First-principles data

| Formula | Symmetry | System | Method | Result |
|---|---|---|---|---|
| Zn3S2Se | P3m1 | (11-20) surface, 7.7 Å film | DFT-PBEsol | surface energy 0.46 J m-2 |
| HfNbSnS6 | P3m1 | Cl substituting for S (site 5 of 6), 1 in 24 | PBE+D3(BJ) | ΔE_sub -0.66 eV |